Simulation summary

harmonic transition-state theory on r²SCAN+rVV10//rev-vdW-DF2 gives cyclo[CH₂CH₂CH₂CHCH]* → cyclo[CH₂CH₂CHCHCH]* + H* on Mo(321) (remark: the same calculation in rev-vdW-DF2 missed its lab check on barriers) a log10 of the forward rate constant in s⁻¹ (200 °C) of 11.8, a log10 of the forward rate constant in s⁻¹ (300 °C) of 11.9, a log10 of the forward rate constant in s⁻¹ (400 °C) of 11.9, a log10 of the backward rate constant in s⁻¹ (300 °C, per site at unit coverages) of 4.7 and a log10 of the reaction probability per collision from the gas (300 °C) of 0.0.
r²SCAN on r²SCAN+rVV10 geometries gives Nb substituting for Hf at the 180° domain wall on (010) in ferroelectric orthorhombic (Pca2_1) HfO₂ (no sign change of the tetragonal X_2⁻ mode, polar layers in register, net charge +1, defect at fractional position (0, 0, 0) of the nonpolar parent, wall area 53 Å² per defect, wall migration by the shift-inside path (O stays in its cation tetrahedron)) (remark: not checked against measurements) a barrier for the same area of wall without the defect of 0.282 eV.
HSE06-D3(BJ)//r²SCAN+rVV10 gives the etch step (*O)3Si(SH) + HF(g) → (*O)3SiF + H2S(g) (HF replacing SH) on α-cristobalite SiO₂(101) surface with 4.9 single silanols/nm² (1.63 nm² surface cell) (remark: not checked against measurements) an adsorption energy before reaction (negative if bound) of -0.49 eV, a reaction energy (from the separated reactants to the separated products) of -0.59 eV, a reaction energy (from the separated reactants to the separated products, at the best site found) of -0.68 eV, a reaction energy (from the separated reactants to the adsorbed products, before desorption) of -0.89 eV and a desorption energy of the gaseous product of 0.30 eV.
r²SCAN predicts that an O atom (neighbours Ga at 1.80 Å (which has 4 O), Zn at 1.93 Å (5 O), In at 2.10 Å (6 O)) in a-InGaZnO₄ obtained at a quenching rate of 270 K ps⁻¹ (defect-free, melt-quenched sample 2) (remark: not checked against measurements; a learned potential made the glass) has an initial-state O 1s binding-energy shift (relative to its element's mean in the defect-free film) of -0.57 eV.
r²SCAN-D4/SMD//B3LYP-D4 gives neutral Si–N hydrolysis of SiF₃-NH₂ (Si3N4 cluster model) in water (in neat water with 3 additional explicit waters, associative route) (remark: this method missed its lab check; the change with temperature is unreliable; ωB97M-V's Si-N barriers are far below those from measured etch rates) a log10 of the Eyring rate per bond in s⁻¹ (80 °C, in pure water) of 7.8 and a log10 of the Eyring rate per bond in s⁻¹ (160 °C, in pure water) of 8.5.
ωB97M(2)//PBE0-D3(BJ) predicts that the gas-phase reaction SiH2Br2 → SiHBr2 + H has a bond dissociation enthalpy at 298 K of 377.6 kJ/mol.
scalar-relativistic r²SCAN predicts that a neutral Mg atom interacting with a neutral Ga atom in vacuum (lowest electronic state found, positive when Ga carries the partial positive charge) has a dipole moment (1.8 Å apart) of -1.87 D, a dipole moment (2 Å apart) of -0.98 D, a dipole moment (2.2 Å apart) of -1.18 D, a dipole moment (2.4 Å apart) of -1.28 D and a dipole moment (2.6 Å apart) of -1.31 D.
DLPNO-CCSD(T)/CBS//B3LYP-D4 plus ωB97M-V/SMD solvation predicts that the aqueous reaction Br2 + SiH2(SiH3)2 → HBr + SiHBr(SiH3)2 (undissociated molecules at 1 mol/L in pure water, no explicit solvent) (remark: checked against only a few measurements) has a Gibbs energy of reaction at 25 °C of -187.4 kJ/mol.
PBEsol ΔSCF on r²SCAN+rVV10 geometries gives a Cl atom (in ClH4HfN2; bonded to Hf; accepting an H bond from N) of the adsorbed product of the step N-HfCl2(NH2)* + NH3 → N-HfCl(NH2)2* + HCl (earlier: HfCl4 binds at N-H and loses Cl as HCl, then NH3 replaces the grafted group's Cl with NH2, releasing HCl) on β-Si3N4(0001) with 6.0 NH2 and 6.0 NH per nm² (coverage 0.67 per nm²) (remark: its lab check passed, but had no case like this; the product may have lower forms) a core-level Cl 2p3/2 binding energy (from the vacuum level of the adsorbate-free surface, calibrated to one measured line) of 201.74 eV.
r²SCAN+rVV10 predicts that the etch step (*Si)SiF3 + H2O(g) → *SiH + SiF3(OH)(g) (H2O breaking the last Si-Si back bond; once the site has reacted with 2 F2) on dimerized Si(100)-(2×1) with one terminal Si-F bond per dimer atom (1.18 nm² surface cell) (remark: its k-points omit Γ, so the gap may be too wide; may include the relief of strain in an etched pit) has a highest occupied level of the slab (after the step, with any gaseous product gone, relative to vacuum) of -6.77 eV and a lowest unoccupied level of the slab (after the step, with any gaseous product gone, relative to vacuum) of -5.15 eV.
r²SCAN on r²SCAN+rVV10 geometries gives a freestanding rutile-type TiO₂ (P42/mnm) nanosheet with (101) faces and a thickness of 6 cation layers (cell: 2×1, cell area: 50 Å², NH₃ uptake: 2 per face per cell) (remark: not checked against measurements; sensitive to the arrangement of H) a magnitude of the difference between its faces' vacuum levels of 0.00 eV.
rev-vdW-DF2 on r²SCAN+rVV10 geometries predicts that one Au adatom on freestanding intact graphene with the in-plane lattice expanded by 6% biaxially (remark: not checked against measurements) has a barrier to pass through the sheet from where it lands of 7.92 eV.
ωB97M-V//PBE0-D3(BJ) predicts that the gas-phase reaction ZnMe(nPr) → ZnMe + nPr (remark: this method missed its lab check) has a bond dissociation enthalpy at 298 K of 285.8 kJ/mol, a Gibbs energy of reaction at 298 K and 1 bar of 237 kJ/mol, a Gibbs energy of reaction at 500 K and 1 bar of 203 kJ/mol and a Gibbs energy of reaction at 700 K and 1 bar of 168 kJ/mol.
CCSD(T)//ωB97X-D3(BJ) predicts that the gas-phase dissociative ionization e⁻ + Si(OMe)4 → Si(OMe)3⁺ + OCH3 + 2 e⁻ (remark: not checked against measurements) has a thermochemical threshold energy at 0 K of 11.45 eV.
r²SCAN ΔSCF on HSE06 geometries gives a Si atom (bonded to 3 N at 1.79 to 2.07 Å; 3.5 Å from the defect's centre; 6.2 Å into the amorphous Si3N4 from the interface) at an N vacancy (charge -3; 4.6 Å into the amorphous Si3N4 from the interface) in a stack of SiO2 on Si3N4 (remark: atoms' shifts narrowly missed their lab check; one small model of the interface; atoms move off their sites; the frozen core made Si's shifts 12% too large in test molecules; not converged with the cell's size) a core-level Si 2p binding-energy shift (relative to the same atom without the defect) of -3.28 eV.
RPBE//rev-vdW-DF2 gives dissociation of surface-bound cyclo[CH(SiCl)CHCHCHCH] into cyclo[CH(Si)CHCHCHCH]* and Cl* on NiSi₂(111) terminated by Si an activation barrier from the adsorbed reactant of 0.57 eV.
PBE0-D3(BJ)//ωB97X-D3(BJ) predicts that Cl⁺ fragment ion production via e⁻ + ScCl₃ → ScCl₂ + Cl⁺ + 2e⁻ in the gas phase (remark: not checked against measurements) has a thermochemical threshold energy at 0 K of 18.17 eV.
CCSD(T)//ωB97X-D3(BJ) predicts that the gas-phase ligand exchange WOCl4 + SiH(CH3)3 → WH(O)Cl3 + SiCl(CH3)3 (remark: not checked against measurements) has a reaction enthalpy at 298 K of -37.1 kJ/mol.
CCSD(T)//ωB97X-D3(BJ) predicts that gaseous Mo(O)Me (name: methyloxomolybdenum) (remark: not checked against measurements) has a vertical ionization energy of 7.70 eV, an adiabatic ionization energy of 7.52 eV and a vertical electron affinity of 1.08 eV.
LAK on r²SCAN geometries predicts that SnO2 (P42/mnm) with Ta on 6.25% of the Sn sites (1.7×10²¹ cm⁻³) (periodic array of neutral dopants, at the undoped r2SCAN lattice, no spin-orbit coupling) (remark: not checked against measurements; the band is ill-defined, so it's taken as rigid; the Fermi level is uncertain; dopant states pin the Fermi level, so the carrier count is an estimate) has a Fermi level above the conduction band edge of 1.346 eV.
DD-RSH-CAM predicts that Li in an interstitial position in α-Al₂O₃ has a distance from the Li atom to its nearest neighbour, O (charge +1) of 1.92 Å.
HSE06 predicts that Sn on B's site beside Cl on N's site in free-standing monolayer h-BN has a most stable charge with Fermi level in mid gap of 0.00 e, a highest stable charge of 1 e and a lowest stable charge of -1 e.
rev-vdW-DF2//r²SCAN+rVV10 gives benzene adsorbed on amorphous HfO2 with 6.7 OH per nm² (coverage 0.84 per nm², intact) (remark: not checked against measurements; one small patch, and a learned potential made the glass) an adsorption energy (negative if bound) of -0.59 eV.
HSE06 (partly with r²SCAN force constants) + T-matrix and Boltzmann transport gives Hf substituting for Zn in wurtzite ZnO (charge state +2, free-carrier scattering neglected, defect concentration 1 × 10²⁰ cm⁻³, directionally averaged) (remark: the same calculation in r2SCAN missed its lab check on dopants that give free carriers; the defect's scattering is probably a little low; the change in the bonds probably reaches beyond the atoms calculated) a lattice thermal conductivity at 300 K (with only the defect's force-constant change) of 35.7 W/(m K).
r²SCAN predicts that an isolated 0.59 nm thick (101) slab of tetragonal MoSi₂ [I4/mmm] (6 atomic layers thick, Si surface and Mo subsurface layers on each side, 0.99 Å apart before relaxation) has a relaxed interlayer spacing (layers 1 and 2 from the top) of 0.839 Å, a relaxed interlayer spacing (layers 2 and 3 from the top) of 0.951 Å and a relaxed interlayer spacing (layers 3 and 4 from the top) of 0.964 Å.
RPBE//rev-vdW-DF2 predicts that the reaction Ru(cod)(CO)3(g) + 4 N2H4(g) → Ru(s) + 8 HCN(g) + 3 CO(g) + 10 H2(g) (cod: 1,5-cyclooctadiene) (remark: this method missed its lab check, putting depositions too far uphill) has an electronic reaction energy of 10.26 eV, a reaction free energy with each gas at 1 bar (200 °C) of -3.56 eV, a reaction free energy with each gas at 1 bar (300 °C) of -5.83 eV and a reaction free energy with each gas at 1 bar (400 °C) of -8.13 eV.
r²SCAN on r²SCAN+rVV10 geometries gives a surface W atom (bonded to 10 W, and to C of the adsorbate; level with the adsorbate-free surface's top heavy atom) beside reacted SiMe2(NMe2)2 (split into C5H15N2Si (on W) and CH3 (on W)) on adsorbate-free W(110) (adsorption density 0.88 nm⁻²) (remark: other products may be lower) a Bader charge of W (ground state) of 0.23 e and a Bader charge of W (with the core hole, counting its charge) of -0.36 e.
transition-state theory on r²SCAN+rVV10 predicts that one Xe atom in carbon-doped oxide (SiCOH) with one CH3 per Si (amorphous Si₂₂C₂₂O₃₃H₆₆ model) (at the bottleneck of one simulation cell, centered 1.77 Å from the nearest atom of the unperturbed glass, shortest guest–host contact Xe···H 2.82 Å) (remark: not checked against measurements; the glass is a bond-switching model; uncertain by an order of magnitude or more; a real film may be far more permeable) has a log10 of the permeability in mol/(m s Pa) (that cell's, dilute gas, 25 °C) of -18.2, a log10 of the permeability in mol/(m s Pa) (that cell's, dilute gas, 200 °C) of -16.6 and a log10 of the permeability in mol/(m s Pa) (that cell's, dilute gas, 400 °C) of -15.8.
LAK on r²SCAN geometries gives SnO2 (P42/mnm) with W on 4.17% of the Sn sites (1.1×10²¹ cm⁻³) (periodic array of neutral dopants, at the undoped r2SCAN lattice, no spin-orbit coupling) (remark: not checked against measurements; dopant states pin the Fermi level, so the carrier count is an estimate) a share of the conduction band edge on W of 1.7 % and a spin splitting of the conduction band edge (minority minus majority) of -0.004 eV.
r²SCAN+rVV10//rev-vdW-DF2 gives SiCl₃CH₂CHCH₂* → CH₂CHCH₂* + SiCl₃* on Si-terminated CoSi₂(111) (remark: not checked against measurements) a reaction energy (each species adsorbed separately) of -0.98 eV.
ωB97M-V//ωB97X-D3(BJ) gives gaseous IrBr⁻ (anion of: iridium monobromide) (remark: a ground state's spin is unsure) a ground-state spin multiplicity of 4.
PBEsol gives wurtzite AlN alloyed with Zn and Zr at 16.7% and 16.7% of the cation sites, respectively ((0001) epitaxial film, -2% biaxial strain, alloy modeled by one Al₃₂Zn₈Zr₈N₄₈ SQS) (remark: the same calculation in r2SCAN+rVV10 missed its lab check) an electromechanical coupling kt² of 7.4 %.